Simulation summary

With HSE06+D3, we obtain for LaF₂Cl in R3̄m, no. 166 a lowest q = 0 optical phonon frequency ν_opt (minus sign if imaginary) of 51.30 cm⁻¹.

Calculations on MoZrCrRu in P4mm with MACE-MPA-0 (machine-learned potential) yield a lowest q = 0 optical phonon frequency ν_opt (minus sign if imaginary) of 86.50 cm⁻¹.

Calculations on ordered Ta₀.₅Nb₀.₅As₀.₂₅P₀.₇₅ in Pmm2, no. 25 with DFT (r2SCAN) yield a lowest q = 0 optical phonon frequency ν_opt (minus sign if imaginary) of 79.11 cm⁻¹.

With BEEF-vdW, we obtain for ordered Ga₀.₅Al₀.₅P₀.₇₅Sb₀.₂₅ in C2, no. 5 a lowest q = 0 optical phonon frequency ν_opt (minus sign if imaginary) of 90.00 cm⁻¹.

Calculations on Ce2N2Se in P-3m1 with DFT (r2SCAN) yield a lowest q = 0 optical phonon frequency ν_opt (minus sign if imaginary) of 117.1 cm⁻¹.

With HSE12, we obtain for Cu2ZrAs2 in P-3m1 a lowest q = 0 optical phonon frequency ν_opt (minus sign if imaginary) of 87.61 cm⁻¹.

Calculations on AlB2-type scandium diboride (+3% [0001] uniaxial strain) with DFT (r2SCAN) yield a lowest q = 0 optical phonon frequency ν_opt (minus sign if imaginary) of 392.9 cm⁻¹.

With DFT (r2SCAN), we obtain for Ge₅C in P2₁, no. 4 (+4.5% [010] uniaxial strain) a lowest q = 0 optical phonon frequency ν_opt (minus sign if imaginary) of 62.36 cm⁻¹.

Calculations on HfZrNbN3 in P-6m2 with DFT (PBEsol) yield a lowest q = 0 optical phonon frequency ν_opt (minus sign if imaginary) of 68.99 cm⁻¹, a phonon-limited basal-plane resistivity at room temperature of 69.23 uOhm cm, a c-axis resistivity due to electron-phonon scattering at room temperature of 22.15 uOhm cm, an EPC constant λ of 0.530 and an electron mean free path (EMFP) at room temperature of 3.765 nm.

With SevenNet-0 (machine-learned potential), we obtain for MgTiPd₂ in Fm3̄m, no. 225 a lowest q = 0 optical phonon frequency ν_opt (minus sign if imaginary) of 34.87 cm⁻¹.

Calculations on Y₆InSnC₂ in Fm3̄m, no. 225 with GAM yield a lowest q = 0 optical phonon frequency ν_opt (minus sign if imaginary) of 75.07 cm⁻¹.

Calculations on Sn7S2Se2Te3 in C2/m (on the lattice of Pb7S2Se2Te3) with DFT (r2SCAN) yield a lowest q = 0 optical phonon frequency ν_opt (minus sign if imaginary) of -101.0 cm⁻¹.

With DFT (PBEsol), we obtain for RhCu₂Al in F4̄3m, no. 216 a lowest q = 0 optical phonon frequency ν_opt (minus sign if imaginary) of 162.4 cm⁻¹.

Calculations on CsRbSeF6 in P3m1 with PET-MAD-S 1.6 (machine-learned potential) yield a lowest q = 0 optical phonon frequency ν_opt (minus sign if imaginary) of 69.49 cm⁻¹.

With DFT (PBEsol), we obtain for BaBi₂S₄ in Cmcm, no. 63 a lowest q = 0 optical phonon frequency ν_opt (minus sign if imaginary) of -30.25 cm⁻¹.

With PET-OMat-S (machine-learned potential), we obtain for Cu₂HgPbS₄ in I4̄2m, no. 121 (with the lattice vectors of Cu₂HgGeS₄) a lowest q = 0 optical phonon frequency ν_opt (minus sign if imaginary) of 30.12 cm⁻¹.

With DFT (PBEsol), we obtain for PdCoSi₂ in P2₁, no. 4 a lowest q = 0 optical phonon frequency ν_opt (minus sign if imaginary) of 103.6 cm⁻¹.

Calculations on SrCuSn₂Si in I4mm, no. 107 (with the lattice vectors of SrPtSn₂Si) with PET-OMat-S (machine-learned potential) yield a lowest q = 0 optical phonon frequency ν_opt (minus sign if imaginary) of 77.58 cm⁻¹.

Calculations on Ti₄Ta₄CrMo in P1̄, no. 2 (-2.4% equibiaxial strain in (001)) with DFT (r2SCAN) yield a lowest q = 0 optical phonon frequency ν_opt (minus sign if imaginary) of 83.94 cm⁻¹.

Calculations on Cs2CaTe2 in Ibam with DFT (PBEsol) yield a lowest q = 0 optical phonon frequency ν_opt (minus sign if imaginary) of 32.56 cm⁻¹, a one-third of the trace of the high-frequency dielectric tensor of 4.051 and a static refractive index n(0) averaged over directions of 2.013.

Calculations on ordered Cs₀.₅Rb₀.₅LaO₂ in P6̄m2, no. 187 with DFT (PBEsol) yield a lowest q = 0 optical phonon frequency ν_opt (minus sign if imaginary) of 34.78 cm⁻¹, a one-third of the trace of the high-frequency dielectric tensor of 4.047, an average lattice thermal conductivity at room temperature of 4.152 W/mK, a lattice thermal conductivity perpendicular to the c axis at room temperature of 5.085 W/mK, a lattice thermal conductivity κ_L along c at room temperature of 2.285 W/mK and an average lattice thermal conductivity of the isotopically pure crystal at room temperature of 4.163 W/mK.

With PET-MAD-S 1.6 (machine-learned potential), we obtain for ScCd₂ in P6/mmm, no. 191 (with the lattice vectors of ScZn₂) a lowest q = 0 optical phonon frequency ν_opt (minus sign if imaginary) of 40.03 cm⁻¹.

With hybrid DFT (HSE06), we obtain for α-TiPt (+4.5% [001] uniaxial strain) a lowest q = 0 optical phonon frequency ν_opt (minus sign if imaginary) of 66.06 cm⁻¹.

Calculations on ordered CaCu₂Te₁.₅Se₀.₅ in Cm, no. 8 with DFT (PBEsol) yield a lowest q = 0 optical phonon frequency ν_opt (minus sign if imaginary) of 38.32 cm⁻¹.

Calculations on MgSn₂Bi₂ in Cmc2₁, no. 36 (with the lattice vectors of MgSn₂Sb₂) with MACE-MPA-0 (machine-learned potential) yield a lowest q = 0 optical phonon frequency ν_opt (minus sign if imaginary) of 19.65 cm⁻¹.

With DFT (PBEsol), we obtain for ordered Ba₀.₅Sr₀.₅La₂CdO₅ in I422, no. 97 a lowest q = 0 optical phonon frequency ν_opt (minus sign if imaginary) of -50.28 cm⁻¹, a one-third of the trace of the high-frequency dielectric tensor of 4.944, a static refractive index n(0) averaged over directions of 2.223 and a Δn (n_e − n_o) of 0.016.

Calculations on Mo2GaC MAX phase in P63/mmc (-1% biaxial strain in the (0001) plane) with DFT (r2SCAN) yield a lowest q = 0 optical phonon frequency ν_opt (minus sign if imaginary) of 79.53 cm⁻¹.

Calculations on WP₂ (tungsten diphosphide) in Cmc2₁, no. 36 (-2% equibiaxial strain in (001)) with DFT (PBEsol) yield a lowest q = 0 optical phonon frequency ν_opt (minus sign if imaginary) of 170.2 cm⁻¹.

With DFT (LDA), we obtain for Pb₂MgSnSe₄ in P2/m, no. 10 a lowest q = 0 optical phonon frequency ν_opt (minus sign if imaginary) of 40.79 cm⁻¹.

Calculations on CsHgInBr6 in P312 (on the lattice of CsHgInCl6) with DFT (r2SCAN) yield a lowest q = 0 optical phonon frequency ν_opt (minus sign if imaginary) of 21.27 cm⁻¹, a one-third of the trace of the high-frequency dielectric tensor of 3.424, a static refractive index n(0) averaged over directions of 1.850 and a Δn (n_e − n_o) of -0.143.

Calculations on ZrV₂C₂ in R3̄m, no. 166 with hybrid DFT (HSE06) yield a lowest q = 0 optical phonon frequency ν_opt (minus sign if imaginary) of 137.0 cm⁻¹.

With PET-OMAD-S (machine-learned potential), we obtain for KLuO₂ in P6₃/mmc, no. 194 a lowest q = 0 optical phonon frequency ν_opt (minus sign if imaginary) of 45.66 cm⁻¹.